Simulation summary

When the splitting of surface-bound HCOOH into surface-bound CHOH and one O adatom on Mo(321) with C6H5C2H5 preadsorbed at an areal density of 1.2 nm⁻² (1.67 nm² cell, PhEt: ethylbenzene) is calculated with harmonic transition-state theory on optB88-vdW//rev-vdW-DF2 (remark: the same calculation in rev-vdW-DF2 missed its lab check on clean surfaces' barriers; any barrier to entering the layer is left out), the decadic logarithm of the reactive sticking coefficient at 300 °C in the absence of blocking by the layer is 0.0.
When Ir(acac)(CO)2* → Ir(CH3C(O)CC(CH3)O)(CO)2* + H* on Ir(211) with 7.7 preadsorbed CO per nm² (1.82 nm² cell, acac: acetylacetonate) is calculated with harmonic transition-state theory on optB88-vdW//rev-vdW-DF2 (remark: the same calculation in rev-vdW-DF2 missed its lab check on clean surfaces' barriers; the barrier may be far too high, as the path may not begin at the reactant's lowest pose; may be too fast, as any rise to the separated fragments isn't counted), the decadic logarithm of the reactive sticking coefficient at 300 °C in the absence of blocking by the layer is 0.0.